DFT results

Al2 N3 Ti5 in R$\bar{3}$m, Ir in dilute solid solution by r2SCAN meta-GGA → enthalpy of dissolution per Ir atom -0.86 eV, enthalpy of solution of Ir at saturation 1.14 eV, relaxation volume of the Ir solute -1.7 Å3
PtSi2 in Pnnm, dilute Ir solute by r2SCAN meta-GGA → enthalpy of dissolution per Ir atom -1.39 eV, enthalpy of solution of Ir at saturation 0.40 eV, relaxation volume of the Ir solute -1.3 Å3